{"formula": "Al3Ni2", "sg": "P-3m1, no. 164", "case": "Ru_Ni center, chemical potentials bounded by the elemental phases or spontaneous vacancy formation, competing compounds not considered", "xc": "r2SCAN", "remark": "not checked against measurements", "Ru impurity formation energy in the Ni-rich limit, referenced to bulk Ru [eV]": 0.50, "Ru impurity formation energy in the Al-rich limit, referenced to bulk Ru [eV]": -1.10}
{"formula": "AlMo3", "sg": "Pm-3n, no. 223", "case": "Ge_Mo center, chemical potentials bounded by the elemental phases or spontaneous vacancy formation, competing compounds not considered", "xc": "optB86b-vdW on r2SCAN geometries", "remark": "not checked against measurements", "Ge impurity formation energy in the Mo-rich limit, referenced to bulk Ge [eV]": 1.57, "Ge impurity formation energy in the Al-rich limit, referenced to bulk Ge [eV]": 1.26}
{"formula": "copper", "sg": "Fm-3m, no. 225", "case": "Sb_Cu center", "xc": "optB86b-vdW on r2SCAN geometries", "remark": "not checked against measurements", "solution energy of Sb relative to bulk Sb [eV]": 0.79}
{"formula": "molybdenum phosphide", "sg": "P-6m2, no. 187", "case": "boron trapped by the phosphorus vacancy, B with 6 Mo neighbors, incl. vacancy formation, μ_B from α-B, μ_P from elemental P", "xc": "r2SCAN", "remark": "not checked against measurements", "heat of solution without zero-point correction [eV]": 1.25}
{"formula": "niobium nitride", "sg": "P-6m2, no. 187", "case": "Pt_Nb center, chemical potentials bounded by the elemental phases or spontaneous vacancy formation, competing compounds not considered", "xc": "PBEsol on r2SCAN geometries", "remark": "not checked against measurements", "Pt impurity formation energy in the Nb-rich limit, referenced to bulk Pt [eV]": 4.55, "Pt impurity formation energy in the N-rich limit, referenced to bulk Pt [eV]": 1.89}
{"formula": "TiRu", "sg": "Pm-3m, no. 221", "case": "Ga_Ru center", "xc": "optB86b-vdW on r2SCAN geometries", "remark": "not checked against measurements", "Ga impurity formation energy, referenced to bulk Ga and bulk Ru [eV]": 0.99}
{"formula": "iridium monosilicide", "sg": "Pnma, no. 62", "case": "Zr_Ir center", "xc": "RPBE on r2SCAN geometries", "remark": "not checked against measurements; may not be converged with the cell's size", "Zr impurity formation energy, referenced to bulk Zr and bulk Ir [eV]": 0.41}
{"formula": "dinickel silicide", "sg": "Pnma, no. 62", "case": "Co_i center", "xc": "PBEsol on r2SCAN geometries", "remark": "not checked against measurements; it pushes an atom of Ni off its site", "solution energy of Co relative to bulk Co [eV]": 3.40}
{"formula": "purple plague", "sg": "Fm-3m, no. 225", "case": "Mg_Al center, chemical potentials bounded by the elemental phases or spontaneous vacancy formation, competing compounds not considered", "xc": "optB86b-vdW on r2SCAN geometries", "remark": "not checked against measurements", "Mg impurity formation energy in the Au-rich limit, referenced to bulk Mg [eV]": -0.68, "Mg impurity formation energy in the Al-rich limit, referenced to bulk Mg [eV]": -0.02}
{"formula": "Mo2N", "sg": "I41/amd", "case": "Li on Mo's site", "xc": "RPBE on r2SCAN geometries", "remark": "not checked against measurements; the host's order may not be its lowest; the perfect host can distort, which makes this less sure; may not be converged with the cell's size", "Li impurity formation energy, referenced to bulk Li and bulk Mo [eV]": -1.22}
{"formula": "vanadium nitride", "sg": "P-6m2, no. 187", "case": "Sc_V center, chemical potentials bounded by the elemental phases or spontaneous vacancy formation, competing compounds not considered", "xc": "optB86b-vdW on r2SCAN geometries", "remark": "not checked against measurements", "Sc impurity formation energy in the V-rich limit, referenced to bulk Sc [eV]": 1.03, "Sc impurity formation energy in the N-rich limit, referenced to bulk Sc [eV]": -1.71}
{"formula": "interstitial Hf in amorphous W4N", "case": "initially placed in the largest voids and relaxed, averaged over sites", "xc": "RPBE on r2SCAN geometries", "remark": "not checked against measurements; a learned potential made the glass; the glass settled further at some sites", "solution energy relative to bulk Hf [eV]": -0.03}
{"formula": "rhodium aluminide", "sg": "Pm-3m, no. 221", "case": "Mn_Al center, chemical potentials bounded by the elemental phases or spontaneous vacancy formation, competing compounds not considered", "xc": "PBEsol on r2SCAN geometries", "remark": "not checked against measurements", "Mn impurity formation energy in the Rh-rich limit, referenced to bulk Mn [eV]": -0.60, "Mn impurity formation energy in the Al-rich limit, referenced to bulk Mn [eV]": 1.33}
{"formula": "Ta4N3", "sg": "I4/mmm", "case": "Si on Ta's site, vacancy-ordered rock-salt structure, the lowest of the inequivalent sites", "xc": "r2SCAN", "remark": "not checked against measurements; the ideal crystal is unstable in this method", "Si impurity formation energy, referenced to bulk Si and bulk Ta [eV]": 2.32}
{"formula": "Hf", "sg": "P63/mmc", "case": "Mo on Hf's site", "xc": "r2SCAN", "remark": "not checked against measurements", "solution energy of Mo relative to bulk Mo [eV]": 1.11}
{"formula": "Ta", "sg": "P42/mnm", "case": "Pd on Ta's site, the lowest of the inequivalent sites", "xc": "PBEsol on r2SCAN geometries", "remark": "not checked against measurements", "solution energy of Pd relative to bulk Pd [eV]": -0.94}
{"formula": "titanium nitride", "sg": "Fm-3m, no. 225", "case": "Cr_Ti center, chemical potentials bounded by the elemental phases or spontaneous vacancy formation, competing compounds not considered", "xc": "RPBE on r2SCAN geometries", "remark": "not checked against measurements", "Cr impurity formation energy in the Ti-rich limit, referenced to bulk Cr [eV]": 1.60, "Cr impurity formation energy in the N-rich limit, referenced to bulk Cr [eV]": -0.16}
{"formula": "titanium diboride", "sg": "P6/mmm, no. 191", "case": "Be_Ti center, chemical potentials bounded by the elemental phases or spontaneous vacancy formation, competing compounds not considered", "xc": "PBEsol on r2SCAN geometries", "remark": "not checked against measurements; may not be converged with the cell's size", "Be impurity formation energy in the Ti-rich limit, referenced to bulk Be [eV]": 4.43, "Be impurity formation energy in the B-rich limit, referenced to bulk Be [eV]": 1.04}
{"formula": "Hf2Si2O5N2 glass", "case": "one triplet O2 molecule, lowest-energy site in one cell, centered 2.35 Å from the nearest atom of the pristine glass, shortest contact O–Hf 2.07 Å", "xc": "PBE0-D3(BJ) on r2SCAN+rVV10 geometries", "remark": "not checked against measurements; a learned potential made the glass; the search can miss sites where the gas takes an electron or reacts; the gas is partly an ion, which semilocal DFT favours; some of the gas's spin passes to the glass", "E_sol (vs. free gas, < 0 if bound) [eV]": 0.60}
{"formula": "interstitial Nb in amorphous Si3N4", "case": "+4 charge state, Fermi level at the middle of the gap, averaged over supercells using the most stable site in each", "xc": "DD-PBE0 on r2SCAN geometries", "remark": "not checked against measurements; a learned potential made the glass; the guest binds to a flaw of the glass in some cells", "solution energy relative to a free Nb atom [eV]": -1.99}
{"formula": "interstitial Zn in amorphous Na2Si2O5", "case": "charge 0 e, most stable site in each amorphous cell, cell-averaged", "xc": "r2SCAN+rVV10 on r2SCAN geometries", "remark": "not checked against measurements; a learned potential made the glass", "solution energy relative to bulk Zn [eV]": 1.36, "solution energy relative to a free Zn atom [eV]": -0.32}
{"formula": "an extra Co atom in amorphous Si4O5N2", "case": "charge +3, Fermi level at mid-gap, mean over cells' lowest sites", "xc": "DD-PBE0 on r2SCAN geometries", "remark": "not checked against measurements; a learned potential made the glass; charge or spin leaves the guest in some cells; an electronic state is unsure", "solution energy relative to a free Co atom [eV]": 3.05}
{"formula": "cobalt monosilicide", "sg": "P213, no. 198", "case": "nitrogen trapped by the cobalt vacancy, N coordination: 3 Si + 1 Co, incl. E_f of the Co vacancy, μ_N from N2(g), μ_Co from elemental Co", "xc": "PBEsol on rescaled r2SCAN geometries", "remark": "not checked against measurements", "heat of solution without zero-point correction [eV]": 3.51, "dissolution energy with r2SCAN zero-point correction [eV]": 3.54}
{"formula": "interstitial Nb in amorphous W36Si14N50", "case": "initially placed in the largest voids and relaxed, averaged over sites", "xc": "PBEsol on r2SCAN geometries", "remark": "not checked against measurements; a learned potential made the glass", "solution energy relative to bulk Nb [eV]": -1.21}
{"formula": "interstitial Fe impurity in carbon-doped silicon oxide (SiCOH) with 2 CH3 per 3 Si", "case": "-1 charge state, Fermi level at the middle of the gap, averaged over supercells using the most stable site in each", "xc": "r2SCAN", "remark": "not checked against measurements; the glass is a bond-switching model", "solution energy relative to bulk Fe [eV]": 5.35, "solution energy relative to a free Fe atom [eV]": 0.72}
{"formula": "hafnium nitride", "sg": "Fm-3m, no. 225", "case": "Fe_N center, chemical potentials bounded by the elemental phases or spontaneous vacancy formation, competing compounds not considered", "xc": "optB86b-vdW on r2SCAN geometries", "remark": "not checked against measurements", "Fe impurity formation energy in the Hf-rich limit, referenced to bulk Fe [eV]": 2.61, "Fe impurity formation energy in the N-rich limit, referenced to bulk Fe [eV]": 4.27}
{"formula": "extra Ni in BPSG doped at 3 B and 2 P per 14 Si", "case": "-1 charge state, Fermi level at the middle of the gap, averaged over supercells using the most stable site in each", "xc": "r2SCAN+rVV10 on r2SCAN geometries", "remark": "not checked against measurements; the glass is a bond-switching model", "solution energy relative to bulk Ni [eV]": 3.56, "solution energy relative to a free Ni atom [eV]": -1.28}
{"formula": "TaN", "sg": "P-6m2", "case": "I trapped at a vacancy of Ta, I next to 6 N and 8 Ta, including the vacancy's formation, I taken from I2 gas, removed Ta referred to the pure element", "xc": "r2SCAN", "remark": "not checked against measurements", "heat of solution without zero-point correction [eV]": 9.29, "E_sol (with ZPE) [eV]": 9.31}
{"formula": "ZnSnO3 glass", "case": "one H2 molecule, lowest-energy site in one cell, centered 2.32 Å from the nearest atom of the pristine glass, shortest contact H–O 2.23 Å", "xc": "PBE0-D3(BJ) on r2SCAN+rVV10 geometries", "remark": "not checked against measurements; a learned potential made the glass; for the intact gas, which may also react with the glass", "E_sol (vs. free gas, < 0 if bound) [eV]": 0.23}
{"formula": "extra Ir in BPSG doped at 3 B and 2 P per 14 Si", "case": "charge 0 e, most stable site in each amorphous cell, cell-averaged", "xc": "HSE06 on r2SCAN geometries", "remark": "not checked against measurements; the glass is a bond-switching model", "solution energy relative to a free Ir atom [eV]": -2.33}
{"formula": "ditungsten carbide", "sg": "P-31m, no. 162", "case": "Rh_i center", "xc": "PBEsol on r2SCAN geometries", "remark": "not checked against measurements", "solution energy of Rh relative to bulk Rh [eV]": 4.02}
{"formula": "Na2Si2O5 glass", "case": "one triplet O2 molecule, lowest-energy site in one cell, centered 2.37 Å from the nearest atom of the pristine glass, shortest contact O–Na 2.58 Å", "xc": "rev-vdW-DF2 on r2SCAN+rVV10 geometries", "remark": "not checked against measurements; a learned potential made the glass; bonds of the glass change; the search can miss sites where the gas takes an electron or reacts", "E_sol (vs. free gas, < 0 if bound) [eV]": 0.04}